At the r2SCAN+SOC level, the (100) surface plane of tetragonal TiIrAl₂ (I-4m2) (5.8 Å film) shows a work function of 4.31 eV. At the BLYP level, a (110) thin film of RhPdZnGa (about 8 Å thick) shows a work function of 4.50 eV. According to DFT (PBEsol), the (11-20) surface plane of hexagonal SrIn₅ (P6/mmm) (10.3 Å film) has a work function of 3.61 eV. At the DFT (PBEsol) level, the (0001) surface of MgAg4Al2 (R-3m) (13.9 Å film) (remark: doubtful) shows a work function of 4.02 eV.